Within r2SCAN with semicore states, a Zn atom (bonded to 4 O at 1.95 to 2.07 Å) in amorphous InGaZnO4 (cooled at 270 K/ps) (defect-free, quenched sample 5) (remark: such values missed their lab check; a learned potential made the glass) is found to have a ⁶⁷Zn NMR quadrupolar coupling parameter C_Q of 21.0 MHz.